First-principles data

[DFT-PBEsol] trigonal Ti5HfCN5 in P3m1: lowest zone-center optical phonon frequency (negative if imaginary) = 100.8 1/cm, phonon-limited in-plane resistivity ρab at 300 K = 18.55 μΩ·cm, phonon contribution to the c-axis resistivity at 300 K = 21.83 μΩ·cm, electron-phonon coupling constant λ = 0.584, mean free path of electrons at 300 K = 4.918 nm
[vdW-DF3-opt2] cubic Sc3AlO in Pm-3m: lowest zone-center optical phonon frequency (negative if imaginary) = 227.5 1/cm
[PET-MAD-S 1.6 (machine-learned potential)] tetragonal GaAl2PAs2 in I-4m2: lowest zone-center optical phonon frequency (negative if imaginary) = 87.92 1/cm, average lattice thermal conductivity at 300 K = 35.53 W/(m K), basal-plane (⊥ c) lattice thermal conductivity at T = 300 K = 39.93 W/(m K), κl,avg (300 K, no isotope scattering) = 36.04 W/(m K)
[N12] tetragonal CdAl2GeN4 in I-42m: lowest zone-center optical phonon frequency (negative if imaginary) = 152.1 1/cm, mean clamped-ion dielectric constant = 5.393, zero-frequency electronic refractive index (directional average) = 2.322, double refraction (ne − no) = -0.011
[DFT-PBEsol] hexagonal ZrIrAl in P63/mmc: lowest zone-center optical phonon frequency (negative if imaginary) = -108.4 1/cm
[DFT-PBEsol] rhombohedral Ti4VMo3C4 in R3m: lowest zone-center optical phonon frequency (negative if imaginary) = 145.7 1/cm
[DFT (LDA)] HfFeCoGa in F-43m: lowest zone-center optical phonon frequency (negative if imaginary) = 199.2 1/cm
[MACE-MPA-0 (machine-learned potential)] monoclinic AgAl5 in C2/m: lowest zone-center optical phonon frequency (negative if imaginary) = 83.63 1/cm
[DFT-PBEsol] tetragonal CaMgSe2 in P4/mmm: lowest zone-center optical phonon frequency (negative if imaginary) = 70.04 1/cm, mean clamped-ion dielectric constant = 6.593, zero-frequency electronic refractive index (directional average) = 2.568
[DFT (LDA)] MgAl3O in Pm-3m: lowest zone-center optical phonon frequency (negative if imaginary) = -286.7 1/cm
[MACE-MPA-0 (machine-learned potential)] Ta2ZrVN4 in P4mm (remark: not the ground state): lowest zone-center optical phonon frequency (negative if imaginary) = 75.16 1/cm
[PET-OMat-S (machine-learned potential)] cubic ZrMnCoGe in F-43m: lowest zone-center optical phonon frequency (negative if imaginary) = 193.2 1/cm